First-principles data

formula; case; theory; remark; ⁶⁷Zn quadrupole coupling constant (C_Q) [MHz]
amorphous InGaZnO4 with a low mass density of 5.53 g cm⁻³; "Zn atom (bonded to 3 O and 1 H; to 4 O without the defect; 1.77 Å from the defect) at an O vacancy holding two H (charge +2; as one H on metal and a hydroxyl; the missing O was bonded to 2 In, 1 Ga and 1 Zn; nearest metals Ga at 1.7 Å, Zn at 2.0 Å, In at 2.6 Å, In at 2.9 Å and Ga at 3.1 Å)"; HSE06 on r2SCAN geometries; "such values missed their lab check; a learned potential made the glass"; -25.5